compound & system & functional & remark & log10(k$_{1}$/s⁻¹), forward step, T = 200 °C & log10(k$_{1}$/s⁻¹), forward step, T = 300 °C & log10(k$_{1}$/s⁻¹), forward step, T = 400 °C & log10(k$_{rev}$/s⁻¹) at 300 °C, per site at unit coverages \\
\hline
the reaction HCN* → CH* + N* on Ru(0001) precovered with 7.9 F per nm² & 1.02 nm² cell & harmonic transition-state theory on r²SCAN+rVV10//rev-vdW-DF2 & the same calculation in rev-vdW-DF2 missed its lab check on clean surfaces' barriers; the layer rearranges into a higher form than its reference, and a lower one may exist; the barrier may be too low, as DFT didn't follow the whole path & 3.6 & 5.1 & 6.2 & -6.5 \\